Calculated properties

low-density a-InGaZnO₄ model with ρ = 5.24 g·cm⁻³, Zn atom (bonded to 3 O and 1 H; to 4 O without the defect; 1.74 Å from the defect) at an O vacancy holding one H (charge +1; as H on metal; the missing O was bonded to 1 Ga and 2 Zn; nearest metals Ga at 1.9 Å, Zn at 2.1 Å, Zn at 2.2 Å, Zn at 3.0 Å and Ga at 3.0 Å) | r²SCAN (remark: such values missed their lab check; a learned potential made the glass; includes a lasting rearrangement of the glass) | ⁶⁷Zn quadrupole coupling C_Q (eQV_zz/h): -25.6 MHz | EFG asymmetry parameter η: 0.20
a-In–Ga–Zn–O with cation ratio In:Ga:Zn = 1:1:2, Zn atom (bonded to 4 O; 3.29 Å from the defect) at interstitial H (charge +1; as a hydroxyl; nearest metals Ga at 2.4 Å, Zn at 2.6 Å, Zn at 2.8 Å, Ga at 2.8 Å and In at 3.0 Å) | LAK on r2SCAN geometries (remark: such values missed their lab check; a learned potential made the glass) | ⁶⁷Zn quadrupole coupling C_Q (eQV_zz/h): 26.4 MHz
a-In–Ga–Zn–O with cation ratio In:Ga:Zn = 10:1:1, Zn atom (bonded to 5 O; 2.27 Å from the defect) at an O vacancy holding two H (charge 0; as two H on metals; the missing O was bonded to 3 In and 1 Zn; nearest metals In at 2.1 Å, In at 2.2 Å, Zn at 2.3 Å, In at 3.1 Å and In at 3.2 Å) | HSE06 on r2SCAN geometries (remark: such values missed their lab check; a learned potential made the glass) | ⁶⁷Zn quadrupole coupling C_Q (eQV_zz/h): 20.5 MHz
non-crystalline In-Zn oxide of metal composition In:Zn = 1:3, Zn atom (bonded to 4 O; 3.72 Å from the defect) at an O vacancy holding one H (charge -1; as H on metal; the missing O was bonded to 1 In and 3 Zn; nearest metals Zn at 1.5 Å, Zn at 1.8 Å, In at 2.0 Å, Zn at 2.5 Å and Zn at 3.1 Å) | LAK on r2SCAN geometries (remark: such values missed their lab check; a learned potential made the glass; it may ionize in a larger cell; metals trap two of the electrons, and in HSE06 such forms are almost never as stable as charge +1) | ⁶⁷Zn quadrupole coupling C_Q (eQV_zz/h): -12.6 MHz
amorphous In-Ga-Zn oxide (In:Ga:Zn = 2:1:3), Zn atom (neighbours O at 1.87, 2.06 and 2.09 Å; H at 1.61 Å; nearest metal Zn at 2.70 Å; 1.61 Å from the defect) at interstitial H (charge -1; as H on metal; nearest metals Zn at 1.6 Å, Zn at 1.9 Å, Zn at 2.1 Å, Zn at 2.3 Å and Zn at 3.0 Å) | LAK on r2SCAN geometries (remark: such values missed their lab check; a learned potential made the glass; usually not the lowest form at this charge; the sign means little, as η is near 1) | ⁶⁷Zn quadrupole coupling C_Q (eQV_zz/h): 38.9 MHz | EFG asymmetry parameter η: 0.87
non-crystalline In-Zn oxide of metal composition In:Zn = 5:1, Zn atom (bonded to 5 O; 3.82 Å from the defect) at an O vacancy holding one H (charge +1; as H on metal; the missing O was bonded to 4 In; nearest metals In at 2.0 Å, In at 2.2 Å, In at 2.8 Å, In at 3.0 Å and In at 3.6 Å) | HSE06 on r2SCAN geometries (remark: such values missed their lab check; a learned potential made the glass) | ⁶⁷Zn quadrupole coupling C_Q (eQV_zz/h): 34.8 MHz
a-In–Ga–Zn–O with cation ratio In:Ga:Zn = 5:1:6, Zn atom (bonded to 4 O; 3.92 Å from the defect) at an O vacancy holding one H (charge -1; as H on metal; the missing O was bonded to 1 In, 1 Ga and 1 Zn; nearest metals In at 1.7 Å, In at 2.0 Å, In at 2.3 Å, Zn at 2.3 Å and Zn at 3.7 Å) | LAK on r2SCAN geometries (remark: such values missed their lab check; a learned potential made the glass; the structure isn't a minimum in HSE06; metals trap two of the electrons, and in HSE06 such forms are almost never as stable as charge +1) | ⁶⁷Zn quadrupole coupling C_Q (eQV_zz/h): -18.7 MHz
non-crystalline Ga-Zn oxide of metal composition Ga:Zn = 5:1, Zn atom (bonded to 4 O; 2.86 Å from the defect) at an O vacancy (charge +2; the missing O was bonded to 1 Ga and 2 Zn; nearest metals Ga at 2.3 Å, Zn at 2.9 Å, Ga at 2.9 Å, Zn at 2.9 Å and Ga at 3.3 Å) | LAK on r2SCAN geometries (remark: such values missed their lab check; a learned potential made the glass; the sign means little, as η is near 1) | ⁶⁷Zn quadrupole coupling C_Q (eQV_zz/h): -24.6 MHz